When a pair made of Y substituting for Al and F substituting for O in alpha-alumina (charge 0, spin 1/2, about C1 symmetry, nucleus: O with 4 Al at 1.85 to 1.96 Å, 3.53 Å from the atom with the most spin) is calculated with r2SCAN on HSE06 geometries (remark: this charge is never the stable one), the quadrupole coupling eQVzz/h of ¹⁷O is 1.73 MHz and the net spin on the atom (in its Voronoi cell) is 0.042 electrons.